DFT results

HSE06 predicts that rhombohedral TlMoCl6 [R-3m, no. 166] has a calculated least direct gap of 1.17 eV.
HSE06 gives orthorhombic CsNaMnS3 [Cmcm, no. 63] a calculated least direct gap of 0.15 eV.
GW (G0W0 from r²SCAN) predicts that half-Heusler HfCoBi [F-43m] has a calculated least direct gap of 1.85 eV, a quasiparticle weight at valence top of 0.69, a quasiparticle weight at conduction bottom of 0.71, a calculated band gap with spin-orbit coupling of 1.20 eV and a calculated least direct gap with spin-orbit coupling of 1.79 eV.
r²SCAN predicts that YIrF7 [P21/c] has a calculated least direct gap of 0.64 eV.
HSE06 gives CaPdO3 [Imma] a calculated least direct gap of 1.62 eV and a calculated band gap with spin-orbit coupling of 1.21 eV.
r²SCAN+U predicts that alpha-cobalt pyrophosphate has a calculated least direct gap of 3.53 eV.
HSE06 predicts that orthorhombic Dy3InS6 [Pnnm, no. 58] (remark: 4f levels left out) has a calculated least direct gap of 1.79 eV.
HSE06 predicts that monoclinic PbCeF6 [P2/c, no. 13] has a calculated least direct gap of 3.25 eV, a calculated band gap with spin-orbit coupling of 3.09 eV and a calculated least direct gap with spin-orbit coupling of 3.09 eV.